Crystal  Symmetry  System  Theory  Remark  Result
monoclinic ZrO2  -  H(i)-O(i), charge +1, on the O site with 3 Zr at 2.05 to 2.16 Å, atom: Zr with 8 O at 2.08 to 2.29 Å, 2.2 Å from the defect  PBEsol ΔSCF on r2SCAN geometries  such values missed their lab check, which had only other elements  Zr 3d core-level shift relative to the perfect crystal 0.36 eV
ordered Hf0.5Zr0.5O2  Pc  O(i) center, polar orthorhombic phase, Hf and Zr in alternate (001) planes, charge -2, atom: Zr with 8 O at 2.04 to 2.62 Å, 2.1 Å from the defect  r2SCAN ΔSCF  such values missed their lab check, which had only other elements  Zr 3d core-level shift relative to the perfect crystal -0.33 eV; initial-state component of the zirconium 3d XPS chemical shift, referenced to the defect-free host -0.25 eV; core-hole screening component of the zirconium 3d XPS chemical shift vs. the defect-free crystal -0.08 eV